First-principles data

An O atom (neighbours Ga at 1.75 Å (which has 3 O), Ga at 1.90 Å (4 O), Zn at 1.96 Å (4 O); 2.95 Å from the defect) at an O vacancy (charge +2; the missing O was bonded to 2 In and 1 Ga; nearest metals In at 2.4 Å, Ga at 2.5 Å, In at 2.6 Å, Ga at 3.2 Å and In at 3.4 Å) in low-density amorphous structure of InGaZnO4 at 5.24 grams per cubic centimetre (1 eV broadening, energy scale calibrated to ZnO's measured peak) was studied in r2SCAN with half a core hole (remark: not checked against measurements; a learned potential made the glass), where its O K-edge absorption cross section at the 1st of 2 peaks equals 0.86 Mb and its oxygen K-edge photoabsorption cross section at peak 2 of 2 equals 1.12 Mb.